First-principles data

Crystal  System  Functional  Remark  Estimated outward kinetic energy E_k retained by HfF2O after ejection by a recoil of 23.55 eV [eV]  Estimated outward kinetic energy E_k retained by HfF2O after ejection by a recoil of 30.91 eV [eV]
initially bare monoclinic HfO2(-111), then modified (O replaced by 2 F: 0.8 per nm²)  recoil ejection of HfF from the surface, kick along the outward normal to the group HfF as a whole with ligands that it shared with its neighbours, which has 5 Hf-O, 1 Hf-F and 1 F-Hf bonds to the surface and whose Hf lies 1.23 Å below the highest atom, 1.31 nm² cell at 0 K  r2SCAN molecular dynamics  not checked against measurements  3.49  8.53